Computed values

[PBEsol] Si2N2O (Cmc21), +2% uniaxial strain along [001] (remark: without LO-TO splitting): maximum zone-center phonon frequency (no LO-TO splitting) = 1062 cm^-1